DFT-PBEsol gives a cluster of 6 In atoms on graphene (lowest-energy isomer identified, without surface reaction) (remark: the same calculation in r2SCAN+rVV10 missed its lab check) an average adatom–adatom binding energy per atom of the cluster, isolated-adatom reference (positive = attractive) of 0.80 eV, a single-atom removal energy, referenced to an isolated adatom on the surface of 1.68 eV, a binding energy per atom relative to free atoms (positive = bound) of 1.76 eV, an energy required to break up into separate 4- and 2-atom clusters on the surface of 2.55 eV and an energy required to break up into separate 3- and 3-atom clusters on the surface of 3.22 eV.

r²SCAN+rVV10 gives Ta_2/h-BN monolayer (lowest-energy isomer identified, without surface reaction) (remark: this method missed its lab check) an average adatom–adatom binding energy per atom of the cluster, isolated-adatom reference (positive = attractive) of 2.09 eV, a single-atom removal energy, referenced to an isolated adatom on the surface of 4.19 eV, an E_f/atom, referenced to the bulk metal of 5.41 eV and a binding energy per atom relative to free atoms (positive = bound) of 2.90 eV.

DFT-PBEsol gives Mo_2 on TiN(111) whose next N layer is fully replaced by O (lowest-energy isomer identified, without surface reaction) (remark: the same calculation in r2SCAN+rVV10 missed its lab check; an idealized termination) an average adatom–adatom binding energy per atom of the cluster, isolated-adatom reference (positive = attractive) of -0.21 eV, a single-atom removal energy, referenced to an isolated adatom on the surface of -0.43 eV, an E_f/atom, referenced to the bulk metal of 3.34 eV and a binding energy per atom relative to free atoms (positive = bound) of 3.77 eV.

r²SCAN+rVV10 gives a cluster of 5 Au atoms on adsorbate-free Ge(100) in the p(2×2) buckled-dimer reconstruction (lowest-energy isomer identified, without surface reaction) (remark: this method missed its lab check; may include a change of the surface itself; rests on an intact structure that is metastable against reacting with the surface) an average adatom–adatom binding energy per atom of the cluster, isolated-adatom reference (positive = attractive) of 0.28 eV, a single-atom removal energy, referenced to an isolated adatom on the surface of 0.55 eV, an E_f/atom, referenced to the bulk metal of 0.41 eV, a binding energy per atom relative to free atoms (positive = bound) of 3.41 eV and an energy required to break up into separate 3- and 2-atom clusters on the surface of 0.72 eV.

RPBE predicts that a 2-atom Ru cluster on bare NiSi(010), in the setting Pnma, whose b is the shortest axis (lowest-energy motif found, surface reactions not excluded) (remark: the same calculation in r2SCAN+rVV10 missed its lab check; it reacts with the surface, and a lower structure may well be missing; the thin slab distorts; the surface is metastable, as it has a lower form) has an average adatom–adatom binding energy per atom of the cluster, isolated-adatom reference (positive = attractive) of 0.01 eV, an E_f/atom, referenced to the bulk metal of -0.37 eV and a binding energy per atom relative to free atoms (positive = bound) of 6.35 eV.

RPBE gives Cu2 cluster on Al(111) (lowest-energy isomer identified, without surface reaction) (remark: the same calculation in r2SCAN+rVV10 missed its lab check) an average adatom–adatom binding energy per atom of the cluster, isolated-adatom reference (positive = attractive) of 0.17 eV, a single-atom removal energy, referenced to an isolated adatom on the surface of 0.33 eV, an E_f/atom, referenced to the bulk metal of 0.43 eV and a binding energy per atom relative to free atoms (positive = bound) of 2.61 eV.

rev-vdW-DF2 gives an adsorbed Rh cluster of 5 atoms on fluorinated alpha-Al2O3 (0001) having 15.3 F/nm² in bridging positions (lowest-energy isomer identified, without surface reaction) (remark: the same calculation in r2SCAN+rVV10 missed its lab check) an average adatom–adatom binding energy per atom of the cluster, isolated-adatom reference (positive = attractive) of 3.02 eV, a single-atom removal energy, referenced to an isolated adatom on the surface of 4.29 eV, an E_f/atom, referenced to the bulk metal of 2.96 eV, a binding energy per atom relative to free atoms (positive = bound) of 3.15 eV and an energy required to break up into separate 3- and 2-atom clusters on the surface of 4.77 eV.

rev-vdW-DF2 predicts that a cluster of 2 Ir atoms on the bare MgO(100) surface (lowest-energy isomer identified, without surface reaction) (remark: the same calculation in r2SCAN+rVV10 missed its lab check) has an average adatom–adatom binding energy per atom of the cluster, isolated-adatom reference (positive = attractive) of 1.30 eV, a single-atom removal energy, referenced to an isolated adatom on the surface of 2.59 eV, an E_f/atom, referenced to the bulk metal of 4.23 eV and a binding energy per atom relative to free atoms (positive = bound) of 3.48 eV.